Calculated properties

Task: estimate the rev-vdW-DF2//r2SCAN+rVV10 result for the reaction Sn* + 4 F* + 3 HBr(g) → Sn vacancy + SnFBr3(g) + 3 HF(g) at a top Sn atom (originally bonded to 5 O and 1 F) on fluorinated (110)-oriented rutile SnO2 with a surface fluorine concentration of 9.3 atoms nm⁻² (in-plane supercell area: 1.29 nm2) (remark: r2SCAN+rVV10 missed its lab check on which materials etch; sensitive to the slab's thickness).
Answer: ΔE_overall per atom removed 3.00 eV

Q: What does RPBE//r2SCAN+rVV10 give for the reaction Hf* + 4 F* + 4 HNMe2(g) → Hf vacancy + Hf(NMe2)4(g) + 4 HF(g) at a top Hf atom (originally bonded to 6 F) on amorphous HfF4 (in-plane supercell area: 1.39 nm2) (remark: r2SCAN+rVV10 missed its lab check on which materials etch; one site of one small amorphous model)?
A: The ΔE_overall per atom removed is 5.92 eV.

Task: estimate the ωB97M-V//r2SCAN+rVV10 result for the reaction Zr* + 4 F* + TMEDA(g) → Zr vacancy + ZrF4(TMEDA)(g) (TMEDA = tetramethylethylenediamine) at a top Zr atom (originally bonded to 6 F; already out on the surface, 6.4 Å from its lattice site) on fluorinated monoclinic ZrO2(-111), with 18.0 F per nm² (in a rebuilt form of the surface, 1.33 nm² cell) (remark: not checked against measurements; the surface has many rebuilt forms, and lower ones may exist; the surface is metastable, as it has a lower form).
Answer: ΔE_overall per atom removed 0.46 eV

Q: What does rev-vdW-DF2//r2SCAN+rVV10 give for the reaction Y* + 3 F* + 2 pyridine(g) → Y vacancy + YF3(py)2(g) (py = pyridine) at a top Y atom (originally bonded to 3 O and 3 F) on Y2O3(111) (bixbyite, Ia-3, fluorinated surface, 3.1 F/nm²) (in-plane supercell area: 1.94 nm2) (remark: not checked against measurements)?
A: The ΔE_overall per atom removed is 5.43 eV.

Q: What does RPBE//r2SCAN+rVV10 give for the reaction Mn* + 2 Cl* + 2 CH3COOH(g) → Mn vacancy + Mn(CH3COO)2(g) + 2 HCl(g) at a top Mn atom (originally bonded to 5 Cl) on MnCl2 (10-14) (in-plane supercell area: 1.58 nm2) (remark: r2SCAN+rVV10 missed its lab check on which materials etch)?
A: The ΔE_overall per atom removed is 1.66 eV.

Task: estimate the r2SCAN+rVV10 result for the etch reaction ZnF2(s) + 2 PMe3(g) → ZnF2(PMe3)2(g) of bulk ZnF2 crystal (P42/mnm).
Answer: ΔE_overall per atom removed 0.73 eV

Q: What does ωB97M-V//r2SCAN+rVV10 give for the reaction Sn* + 4 F* + en(g) → Sn vacancy + SnF4(en)(g) (en = ethylenediamine) at a top Sn atom (originally bonded to 6 F) on SnF4(001) (1.65 nm² cell) (remark: not checked against measurements)?
A: The ΔE_overall per atom removed is 1.94 eV.

Task: estimate the HSE06-D3(BJ)//r2SCAN+rVV10 result for the reaction La* + 3 F* + Htfac(g) → La vacancy + LaF2(tfac)(g) + HF(g) (tfac = trifluoroacetylacetonate) at a top La atom (originally bonded to 9 F) on LaF3 (0001) (in-plane supercell area: 1.33 nm2) (remark: r2SCAN+rVV10 missed its lab check on which materials etch).
Answer: ΔE_overall per atom removed 5.38 eV

Q: What does r2SCAN+rVV10 give for the reaction Ga* + 3 F* + 3 Sn(acac)2(g) → Ga vacancy + Ga(acac)3(g) + 3 SnF(acac)(g) at a top Ga atom (originally bonded to 6 F) on GaF3(01-12) at its sixfold site (2.01 nm² cell) (remark: this method missed its lab check on which materials etch)?
A: The ΔE_overall per atom removed is 2.70 eV.

Q: What does RPBE//r2SCAN+rVV10 give for the etch reaction NiO(s) + 2 HCl(g) + NH3(g) → NiCl2(NH3)(g) + H2O(g) of bulk NiO crystal (Fm-3m) (remark: only r2SCAN+rVV10 has a lab check's verdict)?
A: The ΔE_overall per atom removed is -1.23 eV.

Task: estimate the rev-vdW-DF2//r2SCAN+rVV10 result for the reaction Al* + 3 F* + 2 CF3COOH(g) → AlF(CF3COO)2(g) + 2 HF(g) at the added Al atom (originally bonded to 5 F) on α-AlF3(01-12) + 1 AlF3 (in-plane supercell area: 1.92 nm2) (remark: r2SCAN+rVV10 missed its lab check on which materials etch).
Answer: ΔE_overall per atom removed 2.90 eV

Q: What does HSE06-D3(BJ)//r2SCAN+rVV10 give for the etch reaction 1/2 Fe2O3(s) + 3 Hhfac(g) → Fe(hfac)3(g) + 1.5 H2O(g) of bulk Fe2O3 crystal (R-3c) (remark: only r2SCAN+rVV10 has a lab check's verdict; another spin state is close in energy)?
A: The ΔE_overall per atom removed is -0.26 eV.

Q: What does ωB97M-V//r2SCAN+rVV10 give for the reaction La* + 3 Cl* + 2 CH3SH(g) → La vacancy + LaCl(SCH3)2(g) + 2 HCl(g) at a top La atom (originally bonded to 8 Cl) on LaCl3 (10-10) (in-plane supercell area: 1.96 nm2) (remark: r2SCAN+rVV10 missed its lab check on which materials etch)?
A: The ΔE_overall per atom removed is 7.22 eV.

Q: What does HSE06-D3(BJ)//r2SCAN+rVV10 give for the etch reaction PdCl2(s) + HNMe2(g) → PdCl(NMe2)(g) + HCl(g) of bulk PdCl2 crystal (Pnnm) (remark: only r2SCAN+rVV10 has a lab check's verdict; another spin state is close in energy)?
A: The ΔE_overall per atom removed is 3.05 eV.

Task: estimate the ωB97M-V//r2SCAN+rVV10 result for the reaction Al* + 3 F* + 2 iPrOH(g) → Al vacancy + AlF(OiPr)2(g) + 2 HF(g) at a top Al atom (originally bonded to 3 F and 3 O) on fluorinated α-Al2O3 (0001) surface with an F coverage of 10.2 nm⁻² (rebuilt surface geometry, in-plane cell area 1.37 nm²) (remark: r2SCAN+rVV10 missed its lab check on which materials etch; the surface has many rebuilt forms, and lower ones may exist).
Answer: ΔE_overall per atom removed 5.57 eV

Task: estimate the HSE06-D3(BJ)//r2SCAN+rVV10 result for the etch reaction MgF2(s) + N2H4(g) → MgF2(N2H4)(g) of bulk MgF2 (P42/mnm) (remark: only r2SCAN+rVV10 has a lab check's verdict).
Answer: ΔE_overall per atom removed 2.89 eV